Computed values

| compound | case | theory | remark | initial-state O 1s core-level binding energy shift relative to the O average in the defect-free film [eV] | initial-state contribution to the O 1s binding energy shift, referenced to the same atom with no defect present [eV] |
|---|---|---|---|---|---|
| amorphous InGaZnO4 of low density (5.53 g/cm³) | O atom (bonded to 1 In and 2 Ga; 3.32 Å from the defect) at interstitial H (charge +1; as a hydroxyl; nearest metals Ga at 2.3 Å, In at 2.8 Å, In at 2.9 Å, In at 3.2 Å and In at 3.3 Å) | r²SCAN | not checked against measurements; a learned potential made the glass; without the cell's charged background, about 0.2 eV higher per unit of positive charge; with the core hole its sign may differ | -0.11 | -0.11 |
| amorphous In-Ga oxide (In:Ga = 1:2) | O atom (bonded to 3 Ga; to 1 In and 2 Ga without the defect; 2.08 Å from the defect) at an O vacancy (charge +2; the missing O was bonded to 4 Ga; nearest metals Ga at 2.1 Å, Ga at 2.1 Å, Ga at 2.1 Å, Ga at 2.2 Å and Ga at 3.3 Å) | r²SCAN | not checked against measurements; a learned potential made the glass; without the cell's charged background, about 0.2 eV higher per unit of positive charge; with the core hole its sign may differ | 0.51 | 0.47 |